Calculations on a vacant O site near the interface of SiO2 on 4H-SiC (0001) and (000-1) (interface 2, 4H-SiC (000-1) (C face)/amorphous SiO2, d = 5.3 Å into the SiO2, site bonded to 2 Si atoms) with HSE06 (remark: one site in one model; this method missed its lab check) yield a (+2/0) charge transition level above the VBM of 4H-SiC of 0.47 eV, a depth of the +2/0 charge transition level below the conduction band edge of 4H-SiC of 2.67 eV, a (+2/0) charge transition level above the VBM of amorphous SiO2 of 2.62 eV and a trap depth below the conduction band of amorphous SiO2, +2/0 transition of 4.85 eV.